First-principles data

r²SCAN run on AlAuLu (space group P31m), Zn-on-Al substitution (ZnAl), 1 in 9 finished: lattice constant a = 7.166 Å, c = 4.007 Å, average nearest-neighbor distance at the 12-coordinate dopant site = 3.026 Å, relative change in volume per atom = -0.077 %